First-principles data

Compound & Symmetry & Case & Method & Remark & Result \\
\hline
Ir2NbGe2 & I4/mmm & on the lattice of Co2NbGe2 & HSE06 & - & calculated band gap 0.00 eV \\
TaNbCN & C2 & - & BLYP & - & density of states within about 0.4 eV of the Fermi energy 0.313 states/eV per atom \\
MgCdSeTe & R3m & biaxially strained by +2% in the (10$\bar{1}$0) plane & HSE06 & - & cell volume per atom 31.5 A^3/atom \\
Hg$_{2}$Ga$_{3}$AlIn$_{2}$ & Immm & - & HSE06 & - & density of states within about 0.2 eV of the Fermi energy 0.341 states/eV per atom \\
Cd2TaN3 & C2/m & +2.4% uniaxial strain along [100] & PET-OMAD-S (machine-learned potential) & - & strain energy 4.467 meV per atom; σ (uniaxial, tension positive) 4.705 GPa \\
ErAlB2O6 & R-3 & - & PBEsol & - & isotropic shear modulus μ (Hill approximation) 83.03 GPa; E$_{VRH}$ 215.3 GPa; elastic tensor component C$_{11}$ 365.4 GPa; elastic tensor component C$_{12}$ 128.9 GPa; elastic tensor component C$_{13}$ 108.4 GPa; elastic tensor component C$_{33}$ 218.6 GPa \\
TaMo & Fd-3m & - & HSE06 & doubtful & average band velocity magnitude at E$_{F}$ 7.286 10⁵ m/s \\
InGaAsSb & P4/mmm & - & r2SCAN & - & formation enthalpy 0.01 eV atom⁻¹ \\
BaCaAl$_{2}$O$_{5}$ & Cm & - & PBEsol & - & cell volume per atom 12.4 A^3/atom \\
NiSn8 & P-62m & - & PBEsol & - & formation enthalpy -0.07 eV atom⁻¹ \\
Hf$_{3}$TiP$_{4}$ & P$\bar{3}$m1 & - & PET-OMAD-S (machine-learned potential) & - & transverse acoustic velocity v$_{T}$ in polycrystalline form 3.008 km s⁻¹; θ$_{D}$^el 388.3 K \\
LiVSe$_{2}$ & R3m & biaxially strained by +1.5% in the (0001) plane & PET-OMAD-S (machine-learned potential) & - & cell volume per atom 16.7 A^3/atom \\